* LaTiNbGe2 (I-4m2): r²SCAN mean atomic volume 20.8 A^3/atom
* Cs$_{2}$Cu$_{2}$ZrS$_{4}$ (C222): r2SCAN+rVV10 mean atomic volume 25.4 A^3/atom
* GdMgZn$_{2}$ (Fm$\bar{3}$m): r²SCAN mean atomic volume 19.9 A^3/atom
* SrHgCd$_{2}$F$_{8}$ (Pmmm): r²SCAN mean atomic volume 14.1 A^3/atom
* NaCs₂SbCl₆ double perovskite (Fm3̄m, no. 225): r2SCAN+rVV10 mean atomic volume 30.4 A^3/atom
* Na$_{2}$PuBr$_{6}$ (Pnnm): r2SCAN+rVV10 mean atomic volume 31.9 A^3/atom
* Sr$_{7}$Mn$_{7}$O$_{20}$ (P2/m): r2SCAN+U mean atomic volume 11.5 A^3/atom
* FeNi$_{6}$Pt (P$\bar{6}$m2): r²SCAN mean atomic volume 11.4 A^3/atom
* Y$_{2}$Au$_{5}$Si$_{3}$ (Cmc2$_{1}$): r²SCAN mean atomic volume 18.7 A^3/atom
* Cs$_{4}$CaU$_{3}$O$_{12}$ (Im$\bar{3}$m): r²SCAN mean atomic volume 17.2 A^3/atom
* Cr$_{2}$PSe$_{6}$ (P$\bar{3}$1m): r2SCAN+rVV10 mean atomic volume 20.9 A^3/atom
* MgCd$_{3}$O$_{4}$ (Pmmm): r²SCAN mean atomic volume 12.2 A^3/atom
* Cs$_{4}$SeF$_{2}$ (Cmcm): r2SCAN+rVV10 mean atomic volume 33.5 A^3/atom
* C13H16N6O (P-1): r2SCAN+rVV10 mean atomic volume 8.4 A^3/atom
* Cs$_{2}$PaNp$_{3}$O$_{12}$ (P$\bar{1}$): r2SCAN+U mean atomic volume 19.5 A^3/atom
* Au$_{5}$Zn$_{4}$ (P6$_{3}$/mcm): r²SCAN mean atomic volume 16.0 A^3/atom